{"formula": "bare Si(001)-2×1", "case": "band of the Si-Si stretch of Si bonded to two Cl and two Si (mixed with the symmetric Si-Cl stretch of Cl bonded to Si; the higher in wavenumber of 2 such; one mode per cell) at the reacting site after the step SiCl2(g) → SiCl2* (at the two atoms of one dimer (bare Si and bare Si)), cell covering 2.4 square nanometres", "xc": "PBEsol", "remark": "the product may have lower forms", "mean bond length ⟨r⟩ of the stretching bonds [angstrom]": 2.326}
{"formula": "hydroxylated (101) face of α-cristobalite SiO2 with 4.9 OH nm⁻² present as single silanols", "case": "band of the symmetric Si-O stretch of O bonded to two Si (mixed with the symmetric Si-C stretch of CH3 bonded to Si; rock of CH3 bonded to Si; one mode per cell) at the reacting site after the step O-H* + SiMe2(NMe2)2 → O-SiMe2(NMe2)* + HNMe2, cell covering 1.6 square nanometres", "xc": "PBEsol", "remark": "the product may have lower forms", "mean bond length ⟨r⟩ of the stretching bonds [angstrom]": 1.634}
{"formula": "bare (0001) surface of β-Si3N4", "case": "band of the antisymmetric C-H stretch of CH3 bonded to N (mixed with the symmetric C-H stretch of CH3 bonded to C; the lower in wavenumber of 2 such; 2 modes per cell) at the reacting site after the step Hf(NEtMe)4 → Hf(NEtMe)3* + NEtMe*, cell covering 1.5 square nanometres", "xc": "r2SCAN+rVV10", "remark": "the product may have lower forms", "mean bond length ⟨r⟩ of the stretching bonds [angstrom]": 1.099, "axial component of the bond's Cartesian interatomic force constant [eV/Å²]": 27.9, "proportion of the band due to the named motion [%]": 74}